Si₀.₅Ge₀.₅(100)-(2×1) slab with every dimer atom bonded to a single F, etch step (*Si)2(*SiF)GeF + HF(g) → (*Si)(*SiF)GeF2 + *SiH (HF breaking the Ge-Si back bond), Ge site with initial d(Ge–F) = 1.74 Å and d(Ge–Si) = 2.40, 2.41, 2.46 Å, 1.22 nm² supercell by ωB97M-V//r²SCAN+rVV10 (remark: r2SCAN+rVV10 missed its lab check on barriers; one random arrangement of the alloy) → activation barrier (from the adsorbed state) 2.05 eV, transition-state energy (relative to the separated reactants) 1.48 eV, reverse barrier 1.47 eV
surface reaction RhH(PF₃)₄_ads → RhH(PF₃)₃_ads + PF₃_ads on Rh(111) with a P precoverage of 5.1 × 10¹⁴ atoms/cm², periodic surface cell of 1.57 square nanometres by r²SCAN+rVV10//rev-vdW-DF2 (remark: this method puts whole depositions too far uphill; the surface itself rearranges; the slab's lower magnetic state isn't used) → reaction energy (each species adsorbed separately) -2.01 eV
Cu(111) with an adatom, reaction Cu(tfac)* → Cu(tfac)(g) (tfac = trifluoroacetylacetonate) at the added Cu atom (originally bonded to 3 Cu), in-plane supercell area: 1.37 nm2 by RPBE//r²SCAN+rVV10 (remark: not checked against measurements) → desorption energy of the etch product 1.18 eV
gaseous Cu(OEt), name: ethoxocopper by ωB97M-V//ωB97X-D3(BJ) → change in the cation's energy on relaxing from the neutral's geometry -0.15 eV, change in the anion's energy on relaxing from the neutral's geometry -0.08 eV
bare silicon (001) surface with a 2×1 reconstruction, band of the Si-H stretch of SiH bonded to three Si (one mode per cell) at the reacting site after the step BH3(g) → BH2* + H* (at neighbouring atoms of two dimers in one row (bare Si and bare Ge)), slab model with a cell area of 2.4 nm² by r²SCAN+rVV10 (remark: not checked against measurements; this method's intensities are noisy on Si and Ge, and weak ones by twofold or more; the product may have lower forms) → infrared intensity (per cell, field normal to the surface) 10 km/mol
solid Co(C7H10N2)2(C8H5F3NO)2 (C7H10N2 has SMILES CN(C)c1ccncc1, C8H5F3NO has SMILES [O-]C(=Cc1ccccn1)C(F)(F)F), molecular solid, P1̄, 1 f.u. per primitive cell by rev-vdW-DF2 → density 1.518 g/cm³, lowest optical phonon wavenumber at Γ 22 cm-1
high-temperature V₃O₅ (C2/c) by r²SCAN+rVV10//rev-vdW-DF2 (remark: not checked against measurements; open d shells are described poorly without a U) → energy of formation -2.73 eV/atom; vs experimental value: V3O5 (P2/c): formation enthalpy = -1933 kJ/mol (298 K)
neutral C atom interacting with a neutral Co atom in vacuum, lowest state found, head-on (180° c.m. scattering), c.m. energies by scalar-relativistic ωB97M-V (remark: not checked against measurements) → distance of closest approach (at 1000 eV) 0.3382 Å, distance of closest approach (at 3000 eV) 0.2097 Å
fluorinated wurtzite ZnO(101̄0) with 11.9 F/nm², top Zn atom (originally bonded to 4 F and 1 O) carrying 1 NH2 (the surface has 1 F fewer), in-plane supercell area: 1.34 nm2 by r²SCAN+rVV10 (remark: the surface is metastable, as it has a lower form) → Bader charge of the Zn atom 1.35 e, total Bader charge of the ligands -0.45 e, outward displacement of the Zn atom 0.08 Å, length of the Zn atom's shortest bond to the surface 1.97 Å, number of the Zn atom's remaining bonds to the surface 3
rearranged OH-terminated amorphous Al₂O₃ after adsorption of 3.6 HF/nm², in-plane supercell area: 1.11 nm2 by r²SCAN+rVV10 (remark: a rebuilt layer, which a real surface needn't reach; from a provisional projection; one patch of a glass that a learned potential made) → mean ICOHP of the intact back bonds to Al before the modification (surface O bonded to 1 H of the added atoms) -4.98 eV, mean ICOHP of the intact back bonds to Al after the modification (surface O bonded to 1 H of the added atoms) -4.67 eV
InGaZnO₄ in the amorphous phase, O atom (bonded to 2 In and 2 Zn; 3.68 Å from the defect) at an O vacancy holding one H (charge +1; as H on metal; the missing O was bonded to 3 In and 1 Zn; nearest metals Zn at 1.8 Å, In at 2.2 Å, In at 2.3 Å, In at 2.5 Å and Zn at 3.0 Å) by DFT (r2SCAN) (remark: such values missed their lab check; a learned potential made the glass) → quadrupole coupling C_Q of ¹⁷O -2.98 MHz, field-gradient asymmetry η 0.76
S at the bcc Mo Σ19 (116)[11̄0] symmetric tilt boundary, one solute per 0.61 nm² of boundary area by DFT (PBEsol) (remark: only its sign in r2SCAN was checked against measurements) → Rice-Wang change in the work of separation per solute atom (negative if embrittling) (solute left where the cleavage finds it) -1.03 eV
nitrogen incorporated in place of oxygen in an amorphous oxide of In, Ga and Zn in the atomic ratio 1:1:2, original local environment of the O site: 1 Ga at 1.92 Å, 2 Zn at 1.94 and 2.03 Å, 1 In at 2.20 Å by HISS (remark: a learned potential made the glass; not checked against measurements, and a related check on crystals missed; a single hole may be bound too weakly; one site in one model) → transition level below conduction band (+1/0) 1.52 eV, transition level below conduction band (0/-1) 1.47 eV, transition level above valence band (+1/0) 1.86 eV, transition level above valence band (0/-1) 1.90 eV
reaction MoF₅* + H* → MoF₄* + HF* on Si-terminated tetragonal MoSi₂(112) by r²SCAN+rVV10//rev-vdW-DF2 (remark: the same calculation in rev-vdW-DF2 missed its lab check; only an estimate, as no saddle converged; further bonds break past the saddle) → activation barrier from the separately adsorbed reactants 1.99 eV
gaseous tricarbonyl(nitrosyl)cobalt (Co(CO)3(NO)), Co atom (bonded to N and 3 C), isolated molecule by r²SCAN on r²SCAN+rVV10 geometries → Bader charge of Co (ground state) 0.66 e, Bader charge of Co (with the core hole, counting its charge) 0.54 e
metal-ferroelectric-metal stack of (111)-oriented Pca2_1 ZrO₂ and Ni(111) electrodes at zero bias, single-domain film of 6 cation layers, sharp interfaces, fcc Ni electrodes strained to the film lattice, P relative to cubic fluorite by r²SCAN+rVV10 (remark: not checked against measurements) → out-of-plane zero-field polarization of the structure in the film's middle (counted from cubic fluorite) 33.1 μC/cm², electric displacement field in the film's middle 33.5 μC/cm², out-of-plane strain in the film's middle (relative to the bulk at the same in-plane lattice) 0.0 %, mean out-of-plane polar cation-anion offset in the bulk 0.17 Å